Simulation summary

* hydroxylated ZrO₂(1̄11) of the monoclinic phase, with 4.5 bridging OH groups per nm², reaction O-H* + HfCp(NMe2)3 → O-Hf(C5H5)(NMe2)2* + HNMe2 (first ligand exchange), slab area 1.33 nm² per cell: r2SCAN+rVV10 q_Hirshfeld(reacting H) at the TS 0.06 e, q_Hirshfeld(reacting Hf) at the TS 0.90 e, q_Hirshfeld(reacting N) at the TS -0.20 e, ε_HOMO of the product slab relative to the vacuum level after removal of any volatile product -4.67 eV, post-reaction slab LUMO (vs. vacuum, any volatile product removed) -2.11 eV